First-principles data

Y2Au (space group Pnma), Pd substituting for Au, 1 in 8
functional: r2SCAN meta-GGA
average DOS within approximately ±0.4 eV of the Fermi level: 0.821 states/eV per atom

MgPdPt6 (space group Fm-3m, No. 225), neutral V_Pd, 32 atoms per supercell
functional: r2SCAN meta-GGA
average DOS within approximately ±0.4 eV of the Fermi level: 0.930 states/eV per atom

Ag2F6Ir (space group P-31m, No. 162), Pb_Ag, on 1 of 6 sublattice sites
functional: N12
average DOS within approximately ±0.4 eV of the Fermi level: 0.642 states/eV per atom
near-EF spin polarization: -37.53 %
total spin moment ms of the cell: 1.995 μB
maximum local spin moment: 0.455 μB

AuNi2Sn4 (space group R-3m, No. 166), Mo_Au, on 1 of 4 sublattice sites
functional: HSE06 hybrid DFT
average DOS within approximately ±0.4 eV of the Fermi level: 0.314 states/eV per atom

LiPtPd2 (space group Cmmm)
functional: WC
average DOS within approximately ±0.4 eV of the Fermi level: 0.758 states/eV per atom

D022 Al3Ti, Mn_Ti, on 1 of 9 sublattice sites
functional: MS1
average DOS within approximately ±0.4 eV of the Fermi level: 0.435 states/eV per atom
near-EF spin polarization: 0.43 %
maximum local spin moment: 2.849 μB

PdSiTi (space group P-62m, No. 189)
functional: AM05
average DOS within approximately ±0.4 eV of the Fermi level: 0.646 states/eV per atom

HfNbSi6Ti (space group Cm, No. 8)
functional: r²SCAN-L
average DOS within approximately ±0.4 eV of the Fermi level: 0.582 states/eV per atom

PS3Se4Y8 (space group R-3m, No. 166), neutral V_Se (site 2 of 2), 32 atoms per supercell
functional: r2SCAN meta-GGA
average DOS within approximately ±0.4 eV of the Fermi level: 0.373 states/eV per atom

BCaSi (space group P-6m2, No. 187), C_B, dopant: C, 8.33%
functional: HSE06 hybrid DFT
average DOS within approximately ±0.4 eV of the Fermi level: 0.251 states/eV per atom

PbPdYb (space group P-62m, No. 189)
functional: HSE06 hybrid DFT
average DOS within approximately ±0.4 eV of the Fermi level: 0.405 states/eV per atom

CN2Nb2Ta (space group P3m1, No. 156), B_C (site 1 of 2), on 1 of 8 sublattice sites
functional: HISS
average DOS within approximately ±0.4 eV of the Fermi level: 0.231 states/eV per atom

Hf2N3Ti2 (space group P-1, No. 2), neutral Ti_i, 35 atoms per supercell
functional: HSE06 hybrid DFT
average DOS within approximately ±0.4 eV of the Fermi level: 0.325 states/eV per atom

AlLa2Si (space group Pmc2_1, No. 26), Pb_Si, on 1 of 8 sublattice sites
functional: GAM
average DOS within approximately ±0.4 eV of the Fermi level: 1.073 states/eV per atom

C8Nb3Ta4V (space group P2/m, No. 10)
functional: r²SCAN+SOC
average DOS within approximately ±0.4 eV of the Fermi level: 0.360 states/eV per atom

B2 CuPd (space group Pm-3m, No. 221), Bi_Pd, on 1 of 16 sublattice sites
functional: DFT-LDA
remark: doubtful
average DOS within approximately ±0.4 eV of the Fermi level: 0.604 states/eV per atom

rock-salt NbC (space group Fm-3m), Y substituting for Nb, 1 in 27
functional: DFT-LDA
average DOS within approximately ±0.4 eV of the Fermi level: 0.372 states/eV per atom

Ag3Au3Ga (space group P6_3/m, No. 176)
functional: MS-B86bl
average DOS within approximately ±0.4 eV of the Fermi level: 0.278 states/eV per atom

Ir4Nb5Zn (space group P4/mmm, No. 123)
functional: BEEF-vdW
average DOS within approximately ±0.4 eV of the Fermi level: 0.814 states/eV per atom

Y3SeS2 (space group P-3m1)
functional: rev-vdW-DF2
average DOS within approximately ±0.4 eV of the Fermi level: 0.479 states/eV per atom

Mo5NbTi2 (space group I4/mmm, No. 139), Ta_Nb, on 1 of 4 sublattice sites
functional: r²SCAN+SOC
average DOS within approximately ±0.4 eV of the Fermi level: 0.990 states/eV per atom

HfSc2Pt2Ag3 (space group Amm2)
functional: DFT (PBEsol)
average DOS within approximately ±0.4 eV of the Fermi level: 0.577 states/eV per atom
G_Hill: 51.60 GPa
Young's modulus E in the Hill approximation: 135.7 GPa
maximum zone-centre vibrational frequency of the computational cell: 249.4 cm^-1
mixing enthalpy with respect to P-62m Sc3Pt2Ag3 and P-62m Hf3Pt2Ag3: -3.770 meV per atom
Poisson's ratio (Voigt–Reuss–Hill average): 0.315

CuAu-type NiPt, Ru_Ni, on 1 of 16 sublattice sites
functional: DFT (PBEsol)
average DOS within approximately ±0.4 eV of the Fermi level: 1.500 states/eV per atom
near-EF spin polarization: -28.56 %
maximum local spin moment: 0.709 μB

Ge4Pd2Sc3 (space group C2/m, No. 12), neutral H_i, 27 atoms per supercell
functional: optPBE-vdW
average DOS within approximately ±0.4 eV of the Fermi level: 0.385 states/eV per atom

Sr3ZrFe2O9 (space group P-3m1), Rh substituting for Fe, 1 in 6
functional: DFT (PBEsol)
average DOS within approximately ±0.4 eV of the Fermi level: 0.282 states/eV per atom
near-EF spin polarization: -26.15 %
total spin moment ms of the cell: 14.98 μB
maximum local spin moment: 2.858 μB

Al6CuNi4Pt (space group P4mm, No. 99)
functional: mBEEF
average DOS within approximately ±0.4 eV of the Fermi level: 0.333 states/eV per atom

GaIn6SeTe6 (space group Cm, No. 8), neutral Ga_Te (site 1 of 6), 42 atoms per supercell
functional: DFT-LDA
average DOS within approximately ±0.4 eV of the Fermi level: 0.352 states/eV per atom

Ir2PdZn4 (space group I4/mmm, No. 139), Cu_Pd, on 1 of 4 sublattice sites
functional: r²SCAN+SOC
average DOS within approximately ±0.4 eV of the Fermi level: 0.271 states/eV per atom

As3GePd4Sr2 (space group P-4m2, No. 115), neutral V_As (4-fold site), 30 atoms per supercell
functional: AM05
average DOS within approximately ±0.4 eV of the Fermi level: 0.539 states/eV per atom

CaPd6Y (space group P4/mmm, No. 123)
functional: r2SCAN meta-GGA
average DOS within approximately ±0.4 eV of the Fermi level: 0.659 states/eV per atom

Al4GdGe2Ni (space group R-3m, No. 166), Sn_Ge, on 1 of 8 sublattice sites
functional: r2SCAN meta-GGA
average DOS within approximately ±0.4 eV of the Fermi level: 0.220 states/eV per atom
near-EF spin polarization: 4.59 %
total spin moment ms of the cell: 27.94 μB
maximum local spin moment: 7.080 μB

Al2Ni6Y3 (space group Im-3m, No. 229), Hf_Y, on 1 of 12 sublattice sites
functional: HSE06 hybrid DFT
average DOS within approximately ±0.4 eV of the Fermi level: 0.426 states/eV per atom